r2SCAN+rVV10 gives a slab model of the orthorhombic Pca21 ZrO$_2$ (010) surface (free-standing, 6 cation layers) (Gd-doped in the outermost cation plane, 2 Zr replaced and 1 O removed per 2×1 cell of 54 Å², no adsorbates, polar axis c) (remark: this method missed its lab check; the doped film is only metastable with the dopants in the middle; includes a rearrangement of a face with the dopants in the middle) a segregation energy from the film's middle (negative if favorable) of 0.105 eV per Gd.
LDA on r2SCAN+rVV10 geometries gives free-standing TiO$_2$ in the rutile structure (P42/mnm, (110) slab, thickness = 6 cation layers) (bare 2×1 supercell of 38 Å² with 2 Gd substituting for Ti and 1 O vacancy, dopants in cation layer 2 from the surface) (remark: the same calculation in r2SCAN+rVV10 missed its lab check) a segregation energy from the film's middle (negative if favorable) of -0.214 eV per Gd.
r2SCAN on r2SCAN+rVV10 geometries gives a freestanding (111)-oriented cubic fluorite CeO$_2$ (Fm-3m) film 6 cation layers thick (bare 1×2 supercell of 102 Å² with 2 Gd substituting for Ce and 1 O vacancy, dopants in cation layer 2 from the surface) (remark: the same calculation in r2SCAN+rVV10 missed its lab check) a segregation energy from the film's middle (negative if favorable) of -0.146 eV per Gd.